Simulation summary

OH-terminated anatase TiO2(001) (4.7 terminal OH nm⁻²), N atom (in C2H8N, which has no bond to the surface; bonded to 2 H and 2 C; donating 2 H bonds to O) of reacted HNMe2 (turned into C2H8N (with H from the slab, with no bond to the surface)), coverage 0.78 per nm²; r2SCAN+rVV10 (remark: the real surface's full reconstruction is left out; other products may be lower); minimum bond distance r_min(N–H) 1.05 Å; distance from N to its farthest bonded H neighbor 1.06 Å; bonded N–C distance 1.48 Å; H···O length of the shortest donated hydrogen bond 1.60 Å; vertical position with respect to the top non-H surface atom prior to adsorption 1.6 Å
ionizing collision of an electron with a free TaCl4(NH2) molecule producing TaCl3(NH2) + Cl⁺ + 2e; CCSD(T)//ωB97X-D3(BJ) (remark: not checked against measurements); Eth (thermochemical, 0 K) 16.83 eV
(-111)-oriented monoclinic HfO2 after surface hydroxylation (2.3 × 10¹⁴ terminal and 2.3 × 10¹⁴ bridging OH groups/cm²), C atom (bonded to 3 H and Al) of intact adsorbed AlHMe2, coverage 0.76 per nm²; HSE06 ΔSCF on r2SCAN+rVV10 geometries (remark: not checked against measurements; a bond of the surface opens); core-level C 1s binding-energy shift (relative to C bonded to 3 H and Al in gaseous AlHMe2) -1.88 eV
HfO2 on Si(001) with an interfacial SiO2 layer, Hf atom (bonded to 5 O at 1.98 to 2.25 Å; 2.0 Å from the defect's centre; 2.7 Å into the amorphous HfO2 from the SiO2/HfO2 interface nearest the channel's upper face) at an O vacancy (charge 0; 3.5 Å into the amorphous HfO2 from the SiO2/HfO2 interface nearest the channel's upper face) in a stack; r2SCAN ΔSCF on HSE06 geometries (remark: atoms' shifts narrowly missed their lab check; one small model of the interface; without the defect, a final state kept from drawing electrons into an empty level; a final state kept from drawing electrons into an empty level; the frozen core made Hf's shifts 21% too large in test molecules); Hf 4f core-level shift (CLS) referenced to the same atom in the defect-free cell -0.71 eV
amorphous Al2O3 with 7.2 OH groups/nm², N atom (bonded to 2 H and C, and to Al of the surface; donating an H bond to O) of intact adsorbed (3-aminopropyl)triethoxysilane, coverage 0.45 per nm²; r2SCAN on r2SCAN+rVV10 geometries (remark: one small patch, and a learned potential made the glass; the surface is metastable, as it has a lower form); Bader effective charge of nitrogen in the ground state -1.32 e; QTAIM charge of N in the presence of the core hole, including the hole's charge -1.30 e; number of electrons gained by the adsorbate on core-hole formation from Bader analysis, which overestimates the charge transfer 0.12
(101)-oriented alpha-cristobalite SiO2 with a silanol number of 4.9 OH/nm2 (all single silanols), reaction O-SiH2(NEt2)* + H2O2 → O-SiH2(OOH)* + HNEt2 (co-reactant's ligand exchange; following O-H* + SiH2(NEt2)2 → O-SiH2(NEt2)* + HNEt2; the grafted Si is bonded to one O of the surface), 1.63 nm² cell; transition-state theory on HSE06-D3(BJ)//r2SCAN+rVV10 with a ωB97M-V cluster correction (remark: r2SCAN+rVV10 missed its lab check on barriers; other bonds change too); log10 of the first-order rate constant in s⁻¹ for barrier crossing from the adsorbed state at 300 °C 8.9; log10 of the first-order rate constant in s⁻¹ for barrier crossing from the adsorbed state at 400 °C 9.4
clean Ir(100) surface after uptake of 6.8 O atoms/nm², 1.18 nm² cell; r2SCAN+rVV10 (remark: from a provisional projection); initial-state average ICOHP of the back bonds to Ir left unbroken, for surface Ir that gains 1 added O neighbours -1.62 eV; ICOHP_avg,after of retained Ir–Ir back bonds for surface Ir coordinated by 1 added O -1.47 eV
the gas-phase oxidative addition MoCp2 + GeH4 → MoH(GeH3)Cp2; ωB97X-D3(BJ); internuclear distance R(Ge-H) of the ruptured bond in the reaction product 2.49 Å; Mayer bond order (MBO) of the cleaved Ge–H bond in the product 0.03; interatomic distance R(Mo-Ge) of the newly created bond in the product 2.56 Å; BO_Mayer(Mo–Ge) of the new bond in the product 0.89; interatomic distance R(Mo-H) of the newly created bond in the product 1.68 Å; BO_Mayer(Mo–H) of the new bond in the product 0.81
a Ge dangling bond (backed by two O and one Ge) near the interface of GeO2 on Ge(001) (model 2), 1.1 Å into the amorphous GeO2 from interface 1, total charge 0, reaction: Ge-H + HF → Ge-F + H2; HISS + transition-state theory with a kT/h prefactor (remark: one path at one site in one model; not checked against measurements); log₁₀ of the forward reaction rate (s⁻¹) including zero-point energy at 125 °C -8.4; log₁₀ of the forward reaction rate (s⁻¹) including zero-point energy at 400 °C 0.5; log10 of the ZPE-corrected reverse rate constant in s⁻¹ at 125 °C -4.3; log10 of the ZPE-corrected reverse rate constant in s⁻¹ at 400 °C 3.0
amorphous 1:4:1 indium-gallium-zinc oxide, O atom (bonded to 2 Ga and 1 Zn; 3.58 Å from the defect) at an O vacancy holding two H (charge 0; as two H on metals; the missing O was bonded to 3 Ga and 1 Zn; nearest metals Ga at 1.7 Å, Ga at 2.0 Å, Ga at 2.4 Å, Zn at 2.7 Å and Ga at 3.5 Å); r²SCAN (remark: not checked against measurements; a learned potential made the glass; with the core hole its sign may differ); O 1s BE shift (initial state only) vs. mean O BE of the defect-free film -0.50 eV; initial-state oxygen 1s core-electron binding energy minus that of the same atom without the defect 0.10 eV
H out-diffusion at the Ru(10-11) surface, the most weakly bound atom of an adsorbed layer of 15.1 H atoms/nm² (10 per cell), with the others left on the surface, from its most stable site 2.15 to 4.3 Å deep to that up to 2.15 Å deep; rev-vdW-DF2 (remark: not checked against measurements; not the effective barrier, as the route passes a lower minimum that would trap the atom); saddle-point energy relative to the initial site, ZPE not included 0.57 eV
zinc-blende GaAs, Al interstitial defect (Al_i), charge +3; PBEsol (partly with r2SCAN force constants) + T-matrix (remark: not checked against measurements; the defect's scattering is probably a little low; a charged defect's resonance can depend on the cell's size); lowest resonance frequency in phonon scattering from the phase shifts, including broad resonances 4.1 THz
gaseous BMe(NMe3), name: methyl(trimethylamine)boron; G0W0@ωB97X-D3(BJ)//ωB97X-D3(BJ); negative of the energy of occupied level 7 relative to vacuum, counted from the highest, degenerate levels grouped 15.3 eV; negative of the energy of occupied level 8 relative to vacuum, counted from the highest, degenerate levels grouped 17.0 eV; negative of the energy of occupied level 9 relative to vacuum, counted from the highest, degenerate levels grouped 17.9 eV
hydrogenated amorphous silicon carbide (SiC:H) with 42% H (modelled as Si40C44H60), reaction Si-Si + H2S → Si-SH + H-Si of one molecule with one Si-Si bond, at one 2.4 Å bond picked for a low transition state, with the attacked Si bonded to 3 C and 1 Si, and the leaving Si to 3 C and 1 Si at angles of 96°, 101° and 118° to the bond; transition-state theory on r2SCAN+rVV10 (remark: not checked against measurements; the glass is a bond-switching model; other bonds change too; may be several orders of magnitude too high; no tunnelling or back reaction); log10 of the rate constant in s⁻¹ from the pre-reaction complex at 25 °C -6.5; log10(r/s⁻¹) for the per-bond rate r at 25 °C and an equilibrium gas pressure of 1 bar -10.0
step in which adsorbed WCl6 and adsorbed H react to give adsorbed WCl5 and adsorbed HCl on W(110); rev-vdW-DF2 (remark: this method puts whole depositions too far uphill); ΔE_rxn (species adsorbed separately) -1.59 eV
SiF3–SbH2 cluster model of Sb-doped silicon with its Si–Sb bond cleaved by OH⁻ in aqueous solution, 3 further explicit waters, etchant at 1 mol/L, associative path; r2SCAN-D4/SMD//B3LYP-D4 (remark: this method missed its lab check); relative free energy of the product complex (PC) at 25 °C, with the sum of the isolated reactants set to zero -142.0 kJ mol⁻¹
the reaction CH2CCH* → CHCCH* + H* on Rh(100); r2SCAN+rVV10//rev-vdW-DF2 (remark: not checked against measurements); ΔE_rxn (species adsorbed separately) 0.14 eV
4H-SiC, Ga-Be pair (Ga_Si–Be_Si), in its lowest form at each charge; DD-r2SCAN (remark: the spin is unsure; not checked against measurements); lowest eigenvalue of the elastic dipole tensor in charge state -1, with the Fermi level at the VBM (positive for lattice expansion) -4.0 eV; middle eigenvalue of the elastic dipole tensor, charge state -1, EF at the valence band maximum (positive for lattice expansion) 8.9 eV; highest elastic dipole principal value for the defect with charge -1, Fermi level at the top of the valence band (expansion positive) 13.2 eV
inward diffusion of F at the Al-terminated γ-TiAl(110) surface, indices of the four-atom cell, the most weakly bound atom of an adsorbed layer of 4.4 F atoms/nm² (3 per cell), with the others left on the surface, from its most stable site on the surface to that up to 2.15 Å deep; r2SCAN+rVV10 + harmonic transition-state theory on rescaled rev-vdW-DF2 geometries and vibrations (remark: not checked against measurements; the slab may have a lower magnetic state; the saddle leads to a state with another adatom moved); log10 k (k in s⁻¹) at 200 °C -14.8; log10 k (k in s⁻¹) at 300 °C -10.0; log10 k (k in s⁻¹) at 400 °C -6.6
aluminum at the coincidence-lattice interface between the (001) faces of W and TiN, one solute atom per 0.80 nm², matched at 8:9 surface cells, rotated by 45°, TiN strained by -0.2% and -0.2%; GGA-PBEsol (remark: not checked against measurements; an idealized interface, with no sites tried inside the TiN); segregation energy at the preferred site with respect to the substitutional position in bulk W (negative = exothermic) -0.91 eV
amorphous Ga-Zn oxide (Ga:Zn = 1:5), O atom (bonded to 1 Ga and 3 Zn; 3.00 Å from the defect) at an O vacancy holding one H (charge -1; as H on metal; the missing O was bonded to 2 Ga and 1 Zn; nearest metals Ga at 1.4 Å, Ga at 1.6 Å, Zn at 1.7 Å, Zn at 3.2 Å and Zn at 3.3 Å); r²SCAN (remark: not checked against measurements; a learned potential made the glass; it may ionize in a larger cell; metals trap two of the electrons, and in HSE06 such forms are almost never as stable as charge +1; without the cell's charged background, about 0.2 eV higher per unit of positive charge; with the core hole its sign may differ); O 1s BE shift (initial state only) vs. mean O BE of the defect-free film -0.03 eV; initial-state oxygen 1s core-electron binding energy minus that of the same atom without the defect -0.28 eV
adsorbate-free Mo(110), band of the antisymmetric stretch of H bonded to Mo and Si (mixed with the symmetric stretch of H bonded to Mo and Si; the lower in wavenumber of 2 such; one mode per cell) at the reacting site before the step SiH2Cl* → SiH2* + Cl* (earlier: SiH2Cl2 dissociates at its bond to Cl), 1.1 nm² cell; rev-vdW-DF2 (remark: not checked against measurements); infrared intensity per cell for polarization perpendicular to the surface 1.6 km/mol
monoclinic ZrO2 (P21/c), Ca on Zr's site next to Ge on Zr's site, in its lowest form at each charge; HSE (remark: not checked against measurements); formation energy change ΔE_form at the VBM for defect charge -2 and a -1.5% hydrostatic change in cell volume 95 meV; formation energy change ΔE_form at the VBM for defect charge -2 and a +1.5% hydrostatic change in cell volume -69 meV; formation enthalpy change of the defect in charge state -2 with -2% equibiaxial strain in the (001) plane, Fermi energy at the valence-band edge 106 meV; formation enthalpy change of the defect in charge state -2 with +2% equibiaxial strain in the (001) plane, Fermi energy at the valence-band edge -111 meV; formation energy change ΔE_form at the VBM for defect charge -2 (uniaxial stress ∥ [100], -1% strain) 100 meV; formation energy change ΔE_form at the VBM for defect charge -2 (uniaxial stress ∥ [100], +1% strain) -96 meV
amorphous ternary oxide containing indium and gallium in a mole ratio of 1 to 1, O atom (bonded to 2 In and 1 Ga at 1.88 to 2.08 Å), defect-free, quenched sample 8; HSE06 on r2SCAN geometries (remark: such values missed their lab check; a learned potential made the glass); oxygen-17 quadrupolar coupling C_Q 5.96 MHz
wurtzite GaN (P63mc), K replacing Ga (K_Ga), charge 0, spin 1, about Cs symmetry, nucleus: N with 4 Ga at 1.92 to 1.96 Å, 2.84 Å from the atom with the most spin, mean of 2 alike; HSE; ¹⁴N isotropic hyperfine coupling constant 2.18 MHz; ¹⁴N anisotropic hyperfine constant b (A∥ = a + 2b) 1.22 MHz; ¹⁴N quadrupole coupling constant e²qQ/h -0.20 MHz; EFG asymmetry (Vxx − Vyy)/Vzz 0.81; integrated spin magnetization in the atom's Voronoi volume 0.041 electrons; atomic s spin population ρs (PAW sphere) 0.002 electrons
bixbyite In2O3 (Ia-3), O-Zr pair (O_i–Zr_In), charge 0, spin 1/2, on the In site with 6 O at a mean 2.19 Å, about C1 symmetry, nucleus: In with 6 O at 2.12 to 2.27 Å, 2.59 Å from the atom with the most spin; r2SCAN on HSE06 geometries (remark: this charge is never the stable one; the sign means little, as η is near 1); indium-115 quadrupole coupling constant eQV_zz/h 150 MHz
h-BN, Si-Al pair (Si_B–Al_B), at the measured lattice, charge 0, spin 1/2, about C1 symmetry, nucleus: Al with 4 N at 1.75 to 2.07 Å, part of the defect, 2.78 Å from the atom with the most spin; HSE (remark: the isotropic part lacks core polarization); ²⁷Al Fermi contact coupling A_iso -3.87 MHz; b(²⁷Al) = (A∥ − A_iso)/2 0.64 MHz
reaction HfF4(g) + SiHCl3(g) → Hf(SiCl3)F3(g) + HF(g); PW6B95-D3(BJ)//ωB97X-D3(BJ) (remark: not checked against measurements; an atom bridges the metal and another atom in the product); H(products) − H(reactants) at 298 K 208.2 kJ mol⁻¹
gas-phase conversion of SiHI2CH3 to SiHI3 via protonolysis by HI with release of CH4; PBE0-D3(BJ)//ωB97X-D3(BJ); H(products) − H(reactants) at 298 K -67.3 kJ mol⁻¹
Ga vacancy near the SiO2 interface on both polar faces of GaN, 1.2 Å into the GaN from interface 2, the N face, (000-1), of GaN against SiO2, at a site bonded to 4 N; r²SCAN (remark: one site in one model; the defect moves or rebonds away from this site; includes a wider rearrangement of the stack; not converged with the cell's size; the same calculation in HSE06 missed its lab check); U_eff (q = 0) 0.67 eV; U_eff (q = -1) -0.34 eV
amorphous ternary oxide containing indium and gallium in a mole ratio of 1 to 2, O atom (bonded to 1 In and 2 Ga; to 1 In and 3 Ga without the defect; 2.88 Å from the defect) at interstitial H (charge -1; as a hydroxyl; nearest metals Ga at 2.3 Å, In at 2.5 Å, In at 2.5 Å, In at 2.8 Å and Ga at 3.1 Å); r²SCAN (remark: not checked against measurements; a learned potential made the glass; metals trap two of the electrons, and in HSE06 such forms are almost never as stable as charge +1; includes a lasting rearrangement of the glass; without the cell's charged background, about 0.2 eV higher per unit of positive charge; with the core hole its sign may differ); O 1s BE shift (initial state only) vs. mean O BE of the defect-free film -0.11 eV; initial-state oxygen 1s core-electron binding energy minus that of the same atom without the defect -0.22 eV
second TS in the Si-N bond-breaking reaction of the SiCN model cluster SiF3-NHSi(CH3)3 with OH⁻(aq), 3 further explicit waters, etchant at 1 mol/L, associative path; at this point: H transfer; ωB97M-V/SMD//B3LYP-D4; Wiberg index of the scissile Si–N bond to the leaving group 0.58; intrinsic atomic orbital (IAO) charge on the Si center 1.97 e; IAO charge on the leaving N -1.02 e